alpha-chromium metal(111), 6.5 Å film
functional: r2SCAN+rVV10
electron work function: 4.32 eV
lab value: Cr (Im-3m): work function = 4.5 eV (in vacuum)